Calculated properties

We ran DD-r2SCAN on C on O's site in monoclinic HfO2 (P21/c) (on the O site with 3 Hf neighbours at a mean 2.08 Å, net spin 1 μB at charge +5 and 0 μB at charge +4) (remark: it has rearranged away from the named sites; one charge is never the lowest (negative U)) and found that its offset ΔQ of the potential energy curve minima for charge states +5 and +4 is 12.15 amu^½ Å and its largest shift in atomic position between the relaxed +5 and +4 charge states is 2.40 Å.
When an O atom (bonded to 2 In and 1 Zn; 3.09 Å from the defect) at an O vacancy holding one H (charge -1; as H on metal; the missing O was bonded to 2 In and 1 Ga; nearest metals Ga at 1.9 Å, In at 2.0 Å, In at 3.1 Å, Zn at 3.1 Å and In at 3.8 Å) in low-density a-InGaZnO4 model with ρ = 4.75 g·cm⁻³ is calculated with HSE06 on r2SCAN geometries (remark: such values missed their lab check; a learned potential made the glass; it may ionize in a larger cell; metals trap two of the electrons, and in HSE06 such forms are almost never as stable as charge +1), the C_Q (e²qQ/h) of ¹⁷O is -4.62 MHz.
We ran PBEsol on HSE06 geometries on the V_{Si} defect in hafnon (hafnium silicate) (charge -3, spin 1/2, about Cs symmetry, nucleus: Hf with 8 O at 1.97 to 2.42 Å, 2.13 Å from the atom with the most spin) (remark: this charge is never the stable one) and found that its spin density integrated over the atom's Voronoi cell is -0.006 electrons.
When the CpMo(CO)3H/CH3CH2I/H2 thermal ALD process for Mo on Mo(110) (doses: 10 Pa for 2 s then 100 Pa for 10 s then 100 Pa for 10 s, with 5 s purges) is calculated with a mean-field microkinetic model on RPBE//rev-vdW-DF2 (worse than guessing on published processes) (remark: this model missed its lab check; the model has no sink for the precursor's carbon, so any that stays limits growth; no growth of Mo, with solid C favoured; that may be false, as this functional puts deposition too far uphill; not yet steady), the net growth per cycle (GPC) of Mo at 100 °C is 0.075 atoms/nm².
We ran ωB97M-V//ωB97X-D3(BJ) on gaseous Ru(cod)(CO)2 (name: dicarbonyl(1,5-cyclooctadiene)ruthenium) (remark: not checked against measurements) and found that its vertical ionization energy is 7.29 eV, its adiabatic ionisation energy is 6.21 eV, its vertical electron affinity EA_v is 0.75 eV, its electron affinity E(optimized neutral) − E(optimized anion) is 1.06 eV and its E(neutral) − E(anion) at the anion's equilibrium geometry is 1.53 eV.
When the surface reaction CH2CH(O)CH2NC* → CH2CHCH2NC* + O* on the Ni-terminated δ-Ni2Si(100) surface (axes b < a < c) is calculated with rev-vdW-DF2, the breaking C-O bond distance at the TS is 1.93 Å, the magnitude of the imaginary frequency at the transition state in the rigid-slab approximation is 432 cm^-1, the Bader charge on the adsorbate in the transition state (net) is -1.28 e and the zero-point energy correction to the forward activation energy is -0.06 eV.
We ran DD-PBE0 on V_O defect in amorphous In-Zn oxide, In/Zn = 2/1 (simulation cell of 168 atoms, sample ID 4, Fermi level at the conduction band bottom, energies vs. ½O2) (remark: a learned potential made the glass; not checked against measurements) and found that its lowest defect formation energy over all sites, charge state +2 is 1.78 eV and its lowest defect formation energy over all sites, charge state 0 is 2.48 eV.
When the post-reaction complex of the ligand exchange MoO2Cl2 + Zn(C2H5)2 → MoO2(C2H5)Cl + Zn(C2H5)Cl in the gas phase (2S+1 = 1) is calculated with PW6B95-D3(BJ)//ωB97X-D3(BJ) (remark: not checked against measurements), the enthalpy change from the free reactants at 298 K is -103.3 kJ/mol.
We ran HSE06 on r2SCAN geometries on an O atom (bonded to 4 In; 3.95 Å from the defect) at interstitial H (charge -1; as a hydroxyl; nearest metals Zn at 2.6 Å, In at 2.6 Å, Zn at 3.0 Å, In at 3.0 Å and In at 3.2 Å) in amorphous multicomponent oxide with In, Ga and Zn cations in a mole ratio of 5:1:3 (remark: such values missed their lab check; a learned potential made the glass; it may ionize in a larger cell; metals trap two of the electrons, and in HSE06 such forms are almost never as stable as charge +1; includes a lasting rearrangement of the glass) and found that its C_Q (e²qQ/h) of ¹⁷O is 3.24 MHz.
We ran ωB97X-D3(BJ) on gaseous WCpH (name: (cyclopentadienyl)hydridotungsten) and found that its energy of zero-point vibrations is 2.416 eV.
When solid Ru(C5Me5)(C6H9O) (C6H9O has SMILES C=C(C)C=C(C)[O-]) (molecular solid, SG P212121, 4 f.u./primitive cell) is calculated with rev-vdW-DF2, the calculated density is 1.526 g/cc, the minimum lattice parameter, min(a, b, c) is 10.420 Å, the length of the second-longest crystallographic axis is 11.058 Å and the longest unit-cell edge is 12.592 Å.
We ran RPBE//rev-vdW-DF2 on the reaction Al(CH3)* → Al* + CH3* on Al-terminated θ-CuAl2(001) and found that its activation energy from the adsorbed reactant is 0.45 eV.
When tetragonal CNTi2 (I41/amd, no. 141) (alloy with ordered site occupancies) is calculated with r²SCAN, the cell parameter a is 4.272 Å, the lattice constant c is 8.582 Å and the E_form (against diamond) is -1.5 eV atom⁻¹.
When the etch step (*NH)(*O)SiF2 + H2O(g) → (*NH)SiF2(OH) + *OH (H2O breaking the Si-O back bond; once the site has reacted with 1 HF) on Si2N2O (amorphous, surface groups per nm²: 1.7 NH2, 3.4 OH, 3.4 NH) (at the Si that starts bonded to F at 1.58, F at 1.60, O at 1.62 and N at 1.68 Å, whose 1.62 Å bond breaks, 1.18 nm² cell) is calculated with transition-state theory on r2SCAN+rVV10 (remark: this method missed its lab check on barriers; a higher saddle may lie on the way; its edge-sharing tetrahedra may be unusually reactive; one patch of a glass that a learned potential made; one site of one small amorphous model; the surface is metastable, as it has a lower form), the log₁₀ of the barrier-crossing rate (s⁻¹ per free site) from the gas phase at 25 °C and 1 Torr is -15.9, the log₁₀ of the barrier-crossing rate (s⁻¹ per free site) from the gas phase at 250 °C and 1 Torr is -8.4, the log₁₀ of the barrier-crossing rate (s⁻¹ per free site) from the gas phase at 600 °C and 1 Torr is -4.4, the log10(k/s⁻¹) for barrier crossing from the adsorbed state at 25 °C is -13.1, the log10(k/s⁻¹) for barrier crossing from the adsorbed state at 250 °C is -2.4 and the log10(k/s⁻¹) for barrier crossing from the adsorbed state at 600 °C is 3.3.
We ran CCSD(T)//ωB97X-D3(BJ) on the gas-phase ion-pair formation e⁻ + GeHMe → GeH⁺ + CH3⁻ + e⁻ (remark: not checked against measurements) and found that its minimum energy thermochemically required for the reaction at 0 K is 10.40 eV.
We ran PBE0-D3(BJ)//ωB97X-D3(BJ) on gaseous Pt(MeCp)Me2 (name: dimethyl(methylcyclopentadienyl)platinum) (remark: not checked against measurements) and found that its vertical ionization energy is 6.88 eV, its adiabatic ionisation energy is 6.65 eV, its vertical electron affinity EA_v is 1.04 eV, its electron affinity E(optimized neutral) − E(optimized anion) is 1.50 eV and its E(neutral) − E(anion) at the anion's equilibrium geometry is 2.10 eV.